We ran DFT (PBEsol) on PrSCl (P4/nmm) (+3.6% shear strain between [110] and [001]) and found that its magnetization M is 0.67 μB per atom.